DFT results

Formula & Space group & System & Method & Remark & Result \\
\hline
c-silicon & - & K_Si center, with the pure elements as reservoirs & HSE06 & not converged with the cell's size; not checked against measurements & defect formation energy at the valence band maximum (q = -1) 5.99 eV \\
M-phase (P21/c) HfO2 (111) film with 5 layers of metal ions and vacuum on both sides & - & with 3 HCl taken up on each face per 49 Å² cell & r2SCAN+rVV10 & not checked against measurements; sensitive to the arrangement of H & avg. O bond length (O CN = 4, higher-E_vac side) 2.17 Å; mean Bader charge on O atoms coordinated to 4 cations on the higher-vacuum-level face -1.34 e; mean length of the bonds from μ_2-OH to cations on the higher-vacuum-level face 2.09 Å; ⟨q_Bader⟩ for OH coordinated by 2 cations on the higher-E_vac surface -0.69 e; average cation–H2O bond length for H2O coordinated to 1 cation on the higher-vacuum-level face 2.21 Å; average net Bader charge of H2O with 1 cation neighbor at the higher-vacuum-level surface 0.05 e \\
the reaction Ru(C2H5)* + H* → Ru* + C2H6* on Ru(10-15) & - & - & harmonic transition-state theory on optB88-vdW//rev-vdW-DF2 & the same calculation in rev-vdW-DF2 missed its lab check on barriers & log10 k_fwd (s⁻¹ per site, unit coverages) at 200 °C 1.3; log10 k_fwd (s⁻¹ per site, unit coverages) at 300 °C 3.5; log10 k_fwd (s⁻¹ per site, unit coverages) at 400 °C 5.0; log10 kb (s⁻¹ per site, unit coverages) at 300 °C 6.5 \\
TiSi2 (titanium disilicide) & Cmcm & H_i center, another low site, H next to 2 Si and 2 Ti, 1.56 Å from the nearest ideal Si site & r2SCAN+rVV10 on rescaled r2SCAN geometries & not checked against measurements & energy relative to the most stable r2SCAN site (H with 2 Si and 2 Ti neighbors) excluding zero-point energy 0.06 eV \\
one Si atom replacing C in the vicinity of the SiO2/4H-SiC(1-100) interface & - & 0.2 Å into the amorphous SiO2 from interface 1, at a site bonded to 1 O + 3 Si & HSE06 & one site in one model; includes a wider rearrangement of the stack; this method missed its lab check & defect effective U parameter centered on charge state +1 0.72 eV \\
oxygen vacancy in low-density amorphous InGaZnO4 (5.53 g/cm³) & - & 168-atom sample no. 2 & HISS & a learned potential made the glass; not checked against measurements & EC − ε(+2/0) with each charge state at its lowest-energy site 0.18 eV \\
(101) surface of α-cristobalite SiO2 with 4.9 OCH3 groups per nm² & - & band of the O-C stretch of CH3 bonded to O (mixed with the Si-O stretch of O bonded to C and Si; skeletal bend at Si bonded to four O; 8 modes per cell), 1.6 nm² cell & rev-vdW-DF2 & - & average interatomic distance in the bonds that stretch 1.433 Å \\
hydrogen interstitial (H_i) in amorphous Ga2O3 & - & 180-atom sample no. 2, Fermi level at the conduction band minimum, against ½H2 & r2SCAN & a learned potential made the glass; the activation energy is too high, to judge by measurements & formation plus migration energy for long-range diffusion, from the lowest-energy site, charge state +1 0.94 eV \\